{"formula": "cubic yttrium oxide", "case": "pair made of a H interstitial and an O interstitial, charge 0, spin 1/2, about C1 symmetry, nucleus: Y with 7 O at 2.25 to 2.36 Å, 2.25 Å from the atom with the most spin", "xc": "HSE06", "remark": "this charge is never the stable one; the isotropic part lacks core polarization", "⁸⁹Y Fermi contact coupling a_iso [MHz]": 8.43, "axial component b of the ⁸⁹Y hyperfine tensor (where A∥ = a + 2b) [MHz]": -0.57}